Calculated properties

| Compound | Symmetry | System | Theory | Remark | Result |
|---|---|---|---|---|---|
| bismuth selenide iodide (BiSeI) | Pnma, #62 | +0.8% uniaxial strain parallel to [010] | LDA | doubtful | hole eff. mass (directional harmonic avg.) 0.696 m0 |
| Al₂Cs₂SO₃ | R3̄m, #166 | (0001) plane strained biaxially by -0.75% | LDA | - | hole eff. mass (directional harmonic avg.) 1.868 m0 |
| yttrium orthoniobate (YNbO₄) | P4̄m2, #115 | - | PBE | - | hole eff. mass (directional harmonic avg.) 1.524 m0 |
| MgZnSi2N4 | P21 | +1.5% biaxial strain in the (001) plane, other dimensions held | PBEsol | - | hole eff. mass (directional harmonic avg.) 1.317 m0; energy difference ΔE with respect to the unstrained lattice 6.227 meV per atom; mean in-plane stress (negative in compression) 6.378 GPa |
| MgCd₂Te₃ (magnesium cadmium telluride) | Imm2, #44 | - | SCAN | - | hole eff. mass (directional harmonic avg.) 0.278 m0 |
| zirconium titanate (ZrTiO₄) | P4/nbm, #125 | - | rev-vdW-DF2 | doubtful | hole eff. mass (directional harmonic avg.) 2.886 m0 |
| pyrite-type magnesium ditelluride | - | (111) plane strained biaxially by +3% | WC | doubtful | hole eff. mass (directional harmonic avg.) 0.514 m0 |
| InI | - | sheet | r²SCAN | - | hole eff. mass (directional harmonic avg.) 0.253 m0 |
| RbKH4N2 | Pm | +0.75% uniaxial strain along [100] | LDA | doubtful | hole eff. mass (directional harmonic avg.) 1.438 m0 |
| YGaN₂ (yttrium gallium nitride) | R3̄m, #166 | - | PBEsol | - | hole eff. mass (directional harmonic avg.) 0.678 m0; Voigt–Reuss–Hill shear modulus 45.55 GPa; VRH Young's modulus 126.3 GPa; C11 319.9 GPa; C12 146.0 GPa |
| Zn₂CdWO₆ (zinc cadmium tungsten oxide) | Imm2, #44 | - | r²SCAN | doubtful | hole eff. mass (directional harmonic avg.) 1.312 m0 |
| In₂GaAlO₆ (indium gallium aluminum oxide) | R3, #146 | +2% uniaxial strain parallel to [0001] | mBJ | - | hole eff. mass (directional harmonic avg.) 2.048 m0 |